Computed values

Task: estimate the r²SCAN+rVV10 result for trichloro(cyclopentadienyl)hafnium adsorbed on a full inhibitor layer of aniline (bound by aniline + OH* → C6H6N* + H2O; 4.2 per nm²), less one molecule per cell, on amorphous HfO2 with 6.7 OH/nm² (cell footprint 1.19 nm²) (remark: not checked against measurements; one patch of a glass that a learned potential made).
Answer: E_ads of the molecule (negative = bound) -0.79 eV

Task: estimate the transition-state theory on r²SCAN+rVV10 result for tetrakis(dimethylamido)hafnium adsorbed on a full inhibitor layer of 1-hexene (bound by BuCHCH2 → C6H11* + ½ H2; 3.4 per nm²), less one molecule per cell, on bare W(110) (1.48 nm² cell, gas at 10 Pa) (remark: not checked against measurements; with estimated vibrations).
Answer: log10 of the fractional coverage of physisorbed or chemisorbed intact molecules in equilibrium with the gas at 250 °C, not counting reactions -7.1